α-cristobalite SiO2(101) with 4.9 single silanols per nm², gain peak (mostly the symmetric C-H stretch of CH3 bonded to In) in the infrared difference spectrum (after less before, reacting groups only, field normal to the surface, 20 cm-1 line width) of the step O-SiMe3* + InMe3 → O-InMe2* + SiMe4 (earlier: SiMe3(NMe2) binds at O-H and loses NMe2 as HNMe2), 1.6 nm² cell by r2SCAN+rVV10 (remark: such values missed their lab check in r2SCAN+rVV10; the product may have lower forms) → harmonic vibrational wavenumber ν̃ 3032 1/cm